Relaxed structures from a DFT study of these cases:
- Sb in place of one Si atom in the top plane of the Si/Ti-terminated TiSi(210) surface; axes b < c < a
- Sb in place of one Si atom 0.7 Å below the Si/Ti-terminated TiSi(210) surface; axes b < c < a
- Sb in place of one Si atom 3.4 Å below the Si/Ti-terminated TiSi(210) surface; axes b < c < a
- Sb in place of one Si atom 5.0 Å below the Si/Ti-terminated TiSi(210) surface; axes b < c < a

They can include metastable forms, forms that only their symmetry keeps from distorting, and reference structures, such as a clean host or a free molecule. Many lattices were held, and may come from another functional. Learned potentials proposed many of the starting structures, and made any amorphous part.

A slab (1 Sb, 39 Si and 40 Ti atoms), relaxed in rev-vdW-DF2 with the first 24 atoms held:
80
Lattice="10.9641 0 0 -4.5495 8.8918 0 0 0 24" pbc="T T F"
Si 2.249 3.132 5.5
Si 7.063 4.437 5.5
Si -0.026 7.578 5.5
Si 4.788 8.883 5.5
Ti 0.701 1.08 5.642
Ti 4.493 4.382 5.642
Ti -1.574 5.526 5.642
Ti 2.218 8.828 5.642
Ti 3.853 1.25 6.136
Ti 8.75 2.393 6.136
Ti 1.578 5.696 6.136
Ti 6.475 6.839 6.136
Si 6.18 2.338 6.278
Si 0.03 3.644 6.278
Si 3.905 6.785 6.278
Si -2.245 8.089 6.278
Si -0.157 1.901 7.926
Si 4.657 3.206 7.926
Si -2.432 6.347 7.926
Si 2.382 7.652 7.926
Ti 2.087 3.151 8.068
Ti 6.984 4.295 8.068
Ti -0.188 7.597 8.068
Ti 4.709 8.741 8.068
Ti 1.443 0.03 8.577
Ti 6.349 1.152 8.581
Ti -0.833 4.475 8.575
Ti 4.076 5.596 8.573
Si 3.769 1.113 8.698
Si 8.591 2.405 8.7
Si 1.495 5.558 8.696
Si 6.316 6.853 8.696
Si 8.406 0.678 10.369
Si 2.263 1.977 10.37
Si 6.134 5.122 10.361
Si -0.012 6.424 10.365
Ti -0.314 1.918 10.494
Ti 4.586 3.066 10.493
Ti -2.587 6.366 10.492
Ti 2.309 7.513 10.493
Ti 7.746 3.239 10.977
Ti 1.683 4.387 10.971
Ti 5.472 7.686 10.969
Ti -0.592 8.836 10.977
Si -0.886 4.322 11.139
Si 3.922 5.637 11.142
Si -3.162 8.769 11.142
Si 6.194 1.199 11.163
Si -2.413 5.211 12.749
Si -0.143 0.768 12.755
Si 3.755 3.866 12.757
Si 1.475 8.318 12.755
Ti 5.969 5.164 12.946
Ti 8.24 0.71 12.965
Ti 2.197 1.806 12.965
Ti -0.078 6.254 12.952
Ti -0.74 3.155 13.438
Ti 3.065 6.438 13.439
Ti -3.013 7.595 13.433
Ti 5.334 1.985 13.498
Si 7.632 3.146 13.541
Si 1.548 4.333 13.536
Si 5.361 7.598 13.536
Si -0.729 8.774 13.551
Ti -0.196 0.629 15.263
Ti 3.604 3.935 15.263
Ti -2.464 5.071 15.255
Ti 1.342 8.271 15.254
Si 1.325 2.724 15.43
Si 6.21 3.968 15.37
Si -0.966 7.149 15.421
Si 3.922 8.362 15.429
Ti 2.88 0.774 15.682
Ti 7.932 1.92 15.688
Ti 0.693 5.269 15.683
Ti 5.604 6.36 15.683
Si -0.899 3.195 16.112
Si 2.986 6.273 16.111
Si -3.205 7.613 16.111
Sb 5.256 1.77 16.55

A slab (1 Sb, 39 Si and 40 Ti atoms), relaxed in rev-vdW-DF2 with the first 24 atoms held:
80
Lattice="10.9641 0 0 -4.5495 8.8918 0 0 0 24" pbc="T T F"
Si 2.249 3.132 5.5
Si 7.063 4.437 5.5
Si -0.026 7.578 5.5
Si 4.788 8.883 5.5
Ti 0.701 1.08 5.642
Ti 4.493 4.382 5.642
Ti -1.574 5.526 5.642
Ti 2.218 8.828 5.642
Ti 3.853 1.25 6.136
Ti 8.75 2.393 6.136
Ti 1.578 5.696 6.136
Ti 6.475 6.839 6.136
Si 6.18 2.338 6.278
Si 0.03 3.644 6.278
Si 3.905 6.785 6.278
Si -2.245 8.089 6.278
Si -0.157 1.901 7.926
Si 4.657 3.206 7.926
Si -2.432 6.347 7.926
Si 2.382 7.652 7.926
Ti 2.087 3.151 8.068
Ti 6.984 4.295 8.068
Ti -0.188 7.597 8.068
Ti 4.709 8.741 8.068
Ti 1.444 0.031 8.569
Ti 6.351 1.15 8.574
Ti -0.831 4.475 8.578
Ti 4.076 5.597 8.574
Si 3.772 1.111 8.696
Si 8.591 2.408 8.7
Si 1.497 5.558 8.7
Si 6.318 6.853 8.697
Si 8.412 0.682 10.369
Si 2.263 1.982 10.36
Si 6.136 5.122 10.364
Si -0.01 6.429 10.365
Ti -0.314 1.932 10.492
Ti 4.59 3.064 10.493
Ti -2.591 6.361 10.499
Ti 2.313 7.517 10.499
Ti 7.75 3.246 10.981
Ti 1.68 4.389 10.98
Ti 5.472 7.687 10.968
Ti -0.592 8.84 10.979
Si 6.203 1.195 11.145
Si -0.89 4.337 11.149
Si 3.925 5.64 11.145
Si -3.163 8.774 11.126
Si -0.137 0.769 12.749
Si 3.755 3.879 12.754
Si -2.384 5.248 12.806
Si 1.469 8.335 12.776
Ti 2.209 1.813 12.94
Ti 5.977 5.156 12.948
Ti -0.047 6.259 12.925
Ti 8.239 0.725 12.965
Ti 5.348 2.006 13.433
Ti -0.716 3.154 13.428
Ti 3.056 6.439 13.445
Ti -3.038 7.612 13.395
Si 5.348 7.599 13.532
Si 7.66 3.171 13.555
Si 1.556 4.331 13.561
Si -0.731 8.731 13.57
Ti -0.194 0.624 15.255
Ti 3.644 3.901 15.266
Ti -2.399 5.146 15.331
Ti 1.277 8.33 15.305
Si 1.37 2.68 15.439
Si 6.244 3.938 15.441
Si 3.891 8.357 15.422
Ti 3.012 0.745 15.713
Ti 7.907 1.911 15.699
Ti 0.704 5.246 15.727
Ti 5.578 6.355 15.676
Si -3.225 7.606 16.04
Si 5.28 1.86 16.082
Si -0.875 3.145 16.085
Si 3.003 6.249 16.102
Sb -0.781 7.167 16.953

A slab (1 Sb, 39 Si and 40 Ti atoms), relaxed in rev-vdW-DF2 with the first 24 atoms held:
80
Lattice="10.9641 0 0 -4.5495 8.8918 0 0 0 24" pbc="T T F"
Si 2.249 3.132 5.5
Si 7.063 4.437 5.5
Si -0.026 7.578 5.5
Si 4.788 8.883 5.5
Ti 0.701 1.08 5.642
Ti 4.493 4.382 5.642
Ti -1.574 5.526 5.642
Ti 2.218 8.828 5.642
Ti 3.853 1.25 6.136
Ti 8.75 2.393 6.136
Ti 1.578 5.696 6.136
Ti 6.475 6.839 6.136
Si 6.18 2.338 6.278
Si 0.03 3.644 6.278
Si 3.905 6.785 6.278
Si -2.245 8.089 6.278
Si -0.157 1.901 7.926
Si 4.657 3.206 7.926
Si -2.432 6.347 7.926
Si 2.382 7.652 7.926
Ti 2.087 3.151 8.068
Ti 6.984 4.295 8.068
Ti -0.188 7.597 8.068
Ti 4.709 8.741 8.068
Ti 1.441 0.026 8.576
Ti 6.351 1.151 8.57
Ti -0.832 4.476 8.583
Ti 4.074 5.596 8.57
Si 3.769 1.111 8.692
Si 8.592 2.408 8.698
Si 1.491 5.561 8.697
Si 6.316 6.851 8.696
Si 8.41 0.678 10.365
Si 2.261 1.977 10.361
Si 6.132 5.121 10.363
Si -0.012 6.427 10.385
Ti -0.314 1.926 10.494
Ti 4.585 3.063 10.487
Ti -2.592 6.362 10.503
Ti 2.31 7.513 10.493
Ti 7.75 3.244 10.97
Ti 1.678 4.387 10.963
Ti 5.472 7.683 10.967
Ti -0.59 8.841 10.968
Si 6.201 1.193 11.137
Si 3.919 5.639 11.138
Si -3.159 8.765 11.145
Si -0.891 4.333 11.155
Si -0.146 0.762 12.746
Si 3.745 3.874 12.743
Si -2.415 5.225 12.793
Si 1.466 8.32 12.757
Ti 2.191 1.814 12.944
Ti 8.235 0.707 12.959
Ti 5.959 5.15 12.953
Ti -0.089 6.266 13.007
Ti 5.337 1.996 13.426
Ti -0.744 3.145 13.438
Ti 3.057 6.434 13.44
Si 7.632 3.149 13.535
Si 1.539 4.331 13.521
Ti -3.021 7.602 13.459
Si 5.352 7.591 13.53
Si -0.733 8.79 13.534
Ti -0.233 0.65 15.246
Ti 3.6 3.887 15.252
Ti -2.514 5.03 15.309
Ti 1.385 8.404 15.265
Si 1.316 2.685 15.411
Si 6.176 3.902 15.429
Si 3.925 8.352 15.427
Ti 2.938 0.842 15.666
Ti 7.873 1.898 15.674
Ti 0.782 5.144 15.718
Ti 5.571 6.317 15.665
Sb -0.862 7.122 16.03
Si 5.241 1.84 16.097
Si -0.917 3.15 16.103
Si 3.007 6.258 16.102
Si -3.363 7.681 16.142

A slab (1 Sb, 39 Si and 40 Ti atoms), relaxed in rev-vdW-DF2 with the first 24 atoms held:
80
Lattice="10.9641 0 0 -4.5495 8.8918 0 0 0 24" pbc="T T F"
Si 2.249 3.132 5.5
Si 7.063 4.437 5.5
Si -0.026 7.578 5.5
Si 4.788 8.883 5.5
Ti 0.701 1.08 5.642
Ti 4.493 4.382 5.642
Ti -1.574 5.526 5.642
Ti 2.218 8.828 5.642
Ti 3.853 1.25 6.136
Ti 8.75 2.393 6.136
Ti 1.578 5.696 6.136
Ti 6.475 6.839 6.136
Si 6.18 2.338 6.278
Si 0.03 3.644 6.278
Si 3.905 6.785 6.278
Si -2.245 8.089 6.278
Si -0.157 1.901 7.926
Si 4.657 3.206 7.926
Si -2.432 6.347 7.926
Si 2.382 7.652 7.926
Ti 2.087 3.151 8.068
Ti 6.984 4.295 8.068
Ti -0.188 7.597 8.068
Ti 4.709 8.741 8.068
Ti 1.443 0.028 8.585
Ti 6.35 1.152 8.582
Ti -0.831 4.48 8.562
Ti 4.077 5.596 8.582
Si 3.77 1.112 8.704
Si 8.591 2.407 8.704
Si 1.498 5.559 8.697
Si 6.311 6.851 8.7
Si 8.404 0.674 10.372
Si 2.261 1.975 10.377
Si 6.135 5.122 10.386
Ti -2.58 6.398 10.419
Si -0.005 6.424 10.377
Ti -0.31 1.888 10.489
Ti 4.584 3.066 10.503
Ti 2.311 7.514 10.505
Ti 7.754 3.228 10.996
Ti 1.693 4.391 10.974
Ti 5.471 7.687 10.988
Ti -0.588 8.839 10.989
Si -0.828 4.265 11.086
Si 6.196 1.2 11.158
Si 3.92 5.637 11.157
Si -3.163 8.766 11.16
Si -0.169 0.78 12.771
Si 3.707 3.852 12.762
Si 1.489 8.348 12.778
Sb -2.439 5.338 12.853
Ti 8.239 0.69 12.976
Ti 2.174 1.802 12.978
Ti 5.853 5.121 13.024
Ti 0.035 6.298 12.979
Ti 5.3 1.993 13.468
Ti -0.744 3.135 13.469
Ti 3.045 6.43 13.456
Ti -3.052 7.784 13.546
Si 7.582 3.049 13.614
Si 1.533 4.318 13.564
Si 5.344 7.59 13.565
Si -0.718 8.78 13.578
Ti -0.208 0.626 15.292
Ti 3.593 3.894 15.282
Ti 1.322 8.341 15.295
Si 1.31 2.716 15.473
Si 6.172 3.9 15.52
Ti -2.494 5.045 15.476
Si -0.962 7.171 15.519
Si 3.905 8.353 15.458
Ti 2.936 0.814 15.724
Ti 0.676 5.262 15.707
Ti 5.588 6.346 15.719
Ti 7.864 1.89 15.771
Si 5.232 1.811 16.146
Si 2.972 6.263 16.13
Si -0.921 3.156 16.16
Si -3.213 7.635 16.196

A slab (1 Sb, 39 Si and 40 Ti atoms), relaxed in rev-vdW-DF2 with the first 24 atoms held:
80
Lattice="10.9641 0 0 -4.5495 8.8918 0 0 0 24" pbc="T T F"
Si 2.249 3.132 5.5
Si 7.063 4.437 5.5
Si -0.026 7.578 5.5
Si 4.788 8.883 5.5
Ti 0.701 1.08 5.642
Ti 4.493 4.382 5.642
Ti -1.574 5.526 5.642
Ti 2.218 8.828 5.642
Ti 3.853 1.25 6.136
Ti 8.75 2.393 6.136
Ti 1.578 5.696 6.136
Ti 6.475 6.839 6.136
Si 6.18 2.338 6.278
Si 0.03 3.644 6.278
Si 3.905 6.785 6.278
Si -2.245 8.089 6.278
Si -0.157 1.901 7.926
Si 4.657 3.206 7.926
Si -2.432 6.347 7.926
Si 2.382 7.652 7.926
Ti 2.087 3.151 8.068
Ti 6.984 4.295 8.068
Ti -0.188 7.597 8.068
Ti 4.709 8.741 8.068
Ti 4.093 5.587 8.49
Ti 1.451 0.031 8.591
Ti 6.353 1.156 8.592
Ti -0.834 4.475 8.584
Si 3.775 1.116 8.705
Si 8.592 2.407 8.71
Si 1.485 5.559 8.703
Si 6.322 6.854 8.702
Si 8.41 0.678 10.384
Si 2.27 1.975 10.377
Si 6.236 5.093 10.362
Si -0.035 6.408 10.376
Ti -0.309 1.919 10.512
Ti 4.589 3.06 10.518
Ti -2.579 6.386 10.509
Ti 2.179 7.626 10.45
Ti 7.761 3.217 11.006
Ti 1.575 4.324 10.999
Ti 5.559 7.759 10.975
Ti -0.581 8.837 10.992
Si 6.191 1.214 11.18
Si -0.928 4.32 11.16
Sb 3.834 5.73 11.16
Si -3.129 8.787 11.173
Si -0.142 0.769 12.784
Si -2.425 5.218 12.784
Si 1.472 8.319 12.793
Si 3.762 3.778 12.882
Ti 8.236 0.715 12.992
Ti 2.18 1.805 12.992
Ti 5.969 5.147 13.002
Ti -0.089 6.255 12.984
Ti 5.364 1.967 13.505
Ti -0.743 3.155 13.468
Ti -3.018 7.602 13.467
Si 7.634 3.157 13.582
Si 1.536 4.331 13.587
Ti 3.018 6.457 13.621
Si 5.351 7.604 13.576
Si -0.735 8.782 13.574
Ti -0.201 0.635 15.297
Ti -2.474 5.081 15.295
Ti 1.33 8.361 15.311
Ti 3.597 3.925 15.357
Si 1.318 2.721 15.49
Si 6.191 3.921 15.492
Si -0.954 7.167 15.473
Si 3.915 8.373 15.502
Ti 2.956 0.819 15.728
Ti 7.881 1.916 15.73
Ti 0.685 5.27 15.743
Ti 5.603 6.359 15.725
Si -0.92 3.191 16.143
Si -3.192 7.634 16.138
Si 5.256 1.834 16.167
Si 2.979 6.289 16.234
